DFT results

Ba<sub>3</sub>SiSeS<sub>3</sub>O in R3m by HSE06 hybrid DFT (remark: doubtful: it includes the strain energy of another functional's geometry) -> energy of mixing ΔE<sub>mix</sub> (reference states: Ba<sub>3</sub>SiS<sub>4</sub>O and Ba<sub>3</sub>SiSe<sub>4</sub>O, both in space group R3m) -7.295 meV atom⁻¹
AuPtBa<sub>2</sub> in Amm2, under 1.5 GPa pressure by N12 -> cell volume per atom 30 A^3/atom
RhV in Pm-3m by DFT (PBEsol) -> density of electronic states g(E) within roughly 0.2 eV on either side of the Fermi level 1.535 states/eV per atom, mean Fermi velocity ⟨v<sub>F</sub>⟩ 2.944 10⁵ m/s, near-E<sub>F</sub> spin polarization 50.03 %, maximum site-projected spin moment 1.209 Bohr magnetons
Mo<sub>2</sub>MgO<sub>4</sub> in Fd-3m, under 9 GPa pressure by MS-PBEl -> cell volume per atom 11 A^3/atom
SnCdCs<sub>2</sub>Br<sub>6</sub> in Fm-3m by MS2 (remark: doubtful: it includes the strain energy of another functional's geometry) -> E<sub>f</sub> -1.4 eV per atom
rock-salt barium telluride, under biaxial strain of +1.5% in the (001) plane, other dimensions fixed by WC -> calculated band gap 1.4 eV
KLi2BiS4 in I-42m by r2SCAN meta-GGA -> ε<sub>s</sub> 9
strontium hafnate in R-3 by r2SCAN meta-GGA -> min. optical phonon freq. at Γ (imag. as negative) 115.8 cm^-1, direction-averaged optical dielectric constant 3.629, orientationally averaged refractive index in the long-wavelength limit 1.905, linear birefringence (e-ray index minus o-ray index) -0.089
GaCrCu<sub>2</sub>O<sub>4</sub> in C2/m by PET-OMat-S (machine-learned potential) -> cell volume per atom 11 A^3/atom
Zn<sub>2</sub>SrP<sub>2</sub> in P-3m1, under 3 GPa pressure by DFT (PBEsol) -> electron effective mass m* 0.32 m₀
CdLi<sub>2</sub>I<sub>4</sub> in P-42m, under biaxial strain of +2.4% in the (001) plane, other dimensions fixed by DFT (PBEsol) -> calculated band gap 2.5 eV
NbZnF<sub>6</sub> in P312, +0.8% (0001) biaxial strain by r2SCAN meta-GGA -> unit-cell parameter a 4.998 Å, cell length c 4.767 Å, mass density 4.385 g/cm^3, average nearest-neighbor distance 1.991 Å, shortest Nb–neighbor distance in the first coordination shell 1.986 Å, d<sub>max</sub> from Nb to its first coordination shell 1.986 Å